First-principles data

[r2SCAN] L10 InMg: ρλ figure of merit for c-axis transport = 8.451 10⁻¹⁶ Ω m²
[PBEsol] CaZn₄ (#139): ρλ figure of merit for c-axis transport = 10.06 10⁻¹⁶ Ω m²
[PBEsol] Mo2RhNi (I4/mmm): ρλ figure of merit for c-axis transport = 9.121 10⁻¹⁶ Ω m², Poisson's ratio ν_H in the Hill approximation = 0.312, longitudinal wave velocity of the polycrystalline aggregate = 6.354 km s⁻¹, v_t (polycrystal) = 3.321 km s⁻¹, elastic Debye temperature θ_D = 464.1 K
[r2SCAN] ZrNi₂P₂ (#139): ρλ figure of merit for c-axis transport = 16.12 10⁻¹⁶ Ω m²
[PBEsol] ScCo₃B₂ (#191): ρλ figure of merit for c-axis transport = 4.540 10⁻¹⁶ Ω m²
[r2SCAN] YTi₂ (#166): ρλ figure of merit for c-axis transport = 24.51 10⁻¹⁶ Ω m²
[r2SCAN] AgZnGaAl₂ (#107): ρλ figure of merit for c-axis transport = 38.82 10⁻¹⁶ Ω m²
[r2SCAN] HfAl₂Si (#119): ρλ figure of merit for c-axis transport = 32.95 10⁻¹⁶ Ω m²
[r2SCAN] Cu₅Al (#189): ρλ figure of merit for c-axis transport = 6.924 10⁻¹⁶ Ω m²
[r2SCAN] Sc2AgGa (P4/mmm): ρλ figure of merit for c-axis transport = 12.45 10⁻¹⁶ Ω m²
[PBEsol] Si2Al (P4/mmm), on the lattice of Ga2Al: ρλ figure of merit for c-axis transport = 4.697 10⁻¹⁶ Ω m²
[PBEsol] Ti₂C (#136): ρλ figure of merit for c-axis transport = 9.181 10⁻¹⁶ Ω m²
[r2SCAN] AgIn2 (P4/mmm): ρλ figure of merit for c-axis transport = 12.93 10⁻¹⁶ Ω m²
[PBEsol] Mg5Au (P4/mmm): ρλ figure of merit for c-axis transport = 10.71 10⁻¹⁶ Ω m²
[r2SCAN] hexagonal NbB₂: ρλ figure of merit for c-axis transport = 5.814 10⁻¹⁶ Ω m²
[r2SCAN] Zr₂Si (#140): ρλ figure of merit for c-axis transport = 11.99 10⁻¹⁶ Ω m²